According to harmonic transition-state theory on rev-vdW-DF2, the CH₂CNC + O → CHCNC + OH reaction with all species adsorbed on Ru(101̄5) (remark: this method missed its lab check on barriers) has a log₁₀(k1/s⁻¹), forward step, per site with θ = 1 for each adsorbed reactant, T = 200 °C of -6.7, a log₁₀(k1/s⁻¹), forward step, per site with θ = 1 for each adsorbed reactant, T = 300 °C of -3.2, a log₁₀(k1/s⁻¹), forward step, per site with θ = 1 for each adsorbed reactant, T = 400 °C of -0.7 and a common logarithm of the rate constant of the back reaction in s⁻¹ per site, at 300 °C and unit coverages of -0.9.

At the harmonic transition-state theory on r2SCAN+rVV10//rev-vdW-DF2 level, the reaction Ir(hfac)(CO)2* + O* → Ir(CF3C(O)CC(CF3)O)(CO)2* + OH* on Ir(111) (hfac: hexafluoroacetylacetonate) (remark: the same calculation in rev-vdW-DF2 missed its lab check on barriers) shows a log₁₀(k1/s⁻¹), forward step, per site with θ = 1 for each adsorbed reactant, T = 200 °C of -3.0, a log₁₀(k1/s⁻¹), forward step, per site with θ = 1 for each adsorbed reactant, T = 300 °C of -0.1, a log₁₀(k1/s⁻¹), forward step, per site with θ = 1 for each adsorbed reactant, T = 400 °C of 1.9 and a common logarithm of the rate constant of the back reaction in s⁻¹ per site, at 300 °C and unit coverages of 0.6.

At the harmonic transition-state theory on r2SCAN+rVV10//rev-vdW-DF2 level, CH₃OH* dissociation to CH₂OH* + H* at the (211) surface of rhodium (remark: the same calculation in rev-vdW-DF2 missed its lab check on barriers; the slab's lower magnetic state isn't used) shows a log10 of the rate constant of the forward reaction in s⁻¹ at 200 °C of 8.8, a log10 of the rate constant of the forward reaction in s⁻¹ at 300 °C of 9.3, a log10 of the rate constant of the forward reaction in s⁻¹ at 400 °C of 9.6, a common logarithm of the rate constant of the back reaction in s⁻¹ per site, at 300 °C and unit coverages of 5.2 and a reactive sticking coefficient at 300 °C (log10) of 0.0.

According to harmonic transition-state theory on optB88-vdW//rev-vdW-DF2, SiHF₃* dissociation to SiHF₂* + F* at the (111) surface of molybdenum (remark: the same calculation in rev-vdW-DF2 missed its lab check on barriers; it probably has a faster way to split; the saddle is mainly another motion than the bond's breaking) has a log10 of the rate constant of the forward reaction in s⁻¹ at 200 °C of 10.6, a log10 of the rate constant of the forward reaction in s⁻¹ at 300 °C of 10.9, a log10 of the rate constant of the forward reaction in s⁻¹ at 400 °C of 11.1, a common logarithm of the rate constant of the back reaction in s⁻¹ per site, at 300 °C and unit coverages of -2.6 and a reactive sticking coefficient at 300 °C (log10) of -1.3.

At the harmonic transition-state theory on rev-vdW-DF2 level, the reaction SiI* → I* + Si* on Si-terminated tetragonal WSi2(112) (remark: this method missed its lab check on barriers) shows a log10 of the rate constant of the forward reaction in s⁻¹ at 200 °C of 11.9, a log10 of the rate constant of the forward reaction in s⁻¹ at 300 °C of 11.9, a log10 of the rate constant of the forward reaction in s⁻¹ at 400 °C of 12.0 and a common logarithm of the rate constant of the back reaction in s⁻¹ per site, at 300 °C and unit coverages of 6.8.

At the harmonic transition-state theory on rev-vdW-DF2 level, the reaction MoO2Cl2* + SiCl3* → MoO2Cl* + SiCl4* on Mo/Si-terminated tetragonal MoSi2(110) (remark: this method missed its lab check on barriers) shows a log₁₀(k1/s⁻¹), forward step, per site with θ = 1 for each adsorbed reactant, T = 200 °C of 5.0, a log₁₀(k1/s⁻¹), forward step, per site with θ = 1 for each adsorbed reactant, T = 300 °C of 6.5, a log₁₀(k1/s⁻¹), forward step, per site with θ = 1 for each adsorbed reactant, T = 400 °C of 7.5 and a common logarithm of the rate constant of the back reaction in s⁻¹ per site, at 300 °C and unit coverages of 10.0.

At the harmonic transition-state theory on optB88-vdW//rev-vdW-DF2 level, the reaction CuO(Me-amd)* → CuO* + Me-amd* on Cu(111) (Me-amd: N,N'-dimethylacetamidinate) (remark: the same calculation in rev-vdW-DF2 missed its lab check on barriers) shows a log10 of the rate constant of the forward reaction in s⁻¹ at 200 °C of 4.5, a log10 of the rate constant of the forward reaction in s⁻¹ at 300 °C of 5.9, a log10 of the rate constant of the forward reaction in s⁻¹ at 400 °C of 7.0 and a common logarithm of the rate constant of the back reaction in s⁻¹ per site, at 300 °C and unit coverages of 11.7.